Crystal	Space group	Case	Method	Remark	Surface energy γ [J/m2]
tetragonal PrGaSi	I41md	(112) surface plane	r²SCAN	-	0.98
tetragonal La2ThSi2	P4/mbm	(110) surface plane	r2SCAN+rVV10	-	1.34
tetragonal dichromium boride	-	(101) surface plane, ISPIN = 1	GGA-PBE	-	3.45
Heusler Rh2ZrSn	-	(331) surface plane	r²SCAN	-	1.46
hexagonal Ra2Pt2H	P-6m2	(11-22) surface plane	r²SCAN	-	0.66
hexagonal La3CuGaS7	P63	(10-10) surface plane	r²SCAN	-	0.46
tetragonal Cs2YbI2Cl2	I4/mmm	(112) surface plane	r2SCAN+rVV10	may be polar	0.49
YRhSi	Pnma	(101) surface	r2SCAN+rVV10	-	1.46
tetragonal CaLa2S3F2	I4/mmm	(112) surface plane	r²SCAN	-	0.63
cubic ScAg2Al	Fm-3m	(111) surface plane	r2SCAN+rVV10	-	1.59
hexagonal Sc5Ga3	P63/mcm	(0001) surface plane	GGA-PBE	-	1.22
NbRh5	P-62m	(10-10) surface	GGA-PBE	-	2.47
cubic Y2NiRu	Fm-3m	(110) surface plane	r²SCAN	-	1.50
hexagonal HoAuSi	P63mc	(0001) surface plane	r²SCAN	-	1.53
Ca2IrB	P-3m1	(10-10) surface	r²SCAN	-	0.87
orthorhombic Na2PtO2	Immm	(011) surface plane	r²SCAN	-	0.60
zircon-type tantalum borate	-	(112) surface plane	r²SCAN	-	1.10
monoclinic cadmium tellurate	P2/c	(010) surface plane	r2SCAN+rVV10	-	0.79
corundum-type rhodium(III) oxide	-	(01-12) surface plane	r²SCAN	-	1.59
orthorhombic indium oxyfluoride	Fddd	(110) surface plane	r²SCAN	-	0.89
hexagonal BaAgSb	P63/mmc	(10-13) surface plane	r2SCAN+rVV10	perhaps lowered by a distortion	0.82
hexagonal barium disilicide	P6/mmm	(0001) surface plane	GGA-PBE	-	0.84
tetragonal Pt2B2O	I4/mmm	(001) surface plane	GGA-PBE	-	1.31
trigonal ScHf2Po3Te3	P-31m	(0001) surface plane	r2SCAN+rVV10	-	0.17